| Crystal | Space group | Case | Method | Remark | Result |
|---|---|---|---|---|---|
| ZrN | P-3m1, no. 164 | N-site C (C_N), 1 in every 18 substituted | PBEsol | - | D(E) averaged from about 0.4 eV below to about 0.4 eV above EF 0.337 states/eV per atom |
| NbFeO4 | Cmmm, no. 65 | O-site Cl (Cl_O) (next to 2 Fe and 1 Nb), 1-in-16 doping, with +2% equibiaxial strain parallel to (001), a {001} plane of the underlying tetragonal lattice | PBEsol | not the ground state | substitutional energy 1.72 eV |
| TiWCP | P-6m2 | - | PBE | - | unit-cell parameter a 3.187 Å; cell length c 11.43 Å |
| Al5PAs4 | Cm | neutral As vacancy (site 1 of 4), 30-atom cell | HSE06 | doubtful | net spin magnetic moment per cell 1 Bohr magnetons |
| Co7Mo3Ti3 | R3m, no. 160 | - | r²SCAN | - | D(E) averaged from about 0.4 eV below to about 0.4 eV above EF 1.280 states/eV per atom |
| Mo2WTa | Cmm2, no. 35 | - | PBEsol | - | D(E) averaged from about 0.2 eV below to about 0.2 eV above EF 0.435 states/eV per atom; Fermi-surface average of vF 6.986 10⁵ m/s |
| MoWTa2S8 | Pmm2, no. 25 | neutral Mo-on-Ta antisite (Mo_Ta) (site 1 of 2), supercell size: 24 atoms | PBE+D3(BJ) | - | average outward displacement of the defect's nearest neighbors -0.029 Å; maximum host-atom displacement Δr_max 0.031 Å |
| Pd2Pt | I4/mmm, no. 139 | - | r²SCAN | - | mean atomic volume 15.0 Å³ per atom |
| rhombohedral Bi2Se3 | R-3m, no. 166 | 2D sheet, layer count 3 | HSE06@PBE | - | E_vac − E_VBM 5.70 eV |
| Fe2PCl | P4mm, no. 99 | - | LDA | - | net spin moment 1.05 μB/atom |
| PtVSi | - | film with its surfaces parallel to the (110) planes, approximately 8 Å thick, indexed in the ordered unit cell, with Zr on the outermost Si sites | vdW-DF-C09 | - | WF 3.34 eV |
| SnSi4C3Ge2 | Cm | - | WC | - | D(E) averaged from about 0.4 eV below to about 0.4 eV above EF 0.124 states/eV per atom |